α-cristobalite SiO2(101) with 4.9 Cl per nm², etch step (*O)3SiCl + H2O(g) → (*O)2SiCl(OH) + *OH (H2O breaking the Si-O back bond), 1.63 nm² cell by RPBE//r2SCAN+rVV10 (remark: r2SCAN+rVV10 missed its lab check on barriers) -> activation energy from the adsorbed state 1.43 eV, TS energy relative to isolated reactants 1.63 eV, back-reaction barrier 1.20 eV, effective activation energy E_a,eff (greatest rise from any state to any later state) 1.63 eV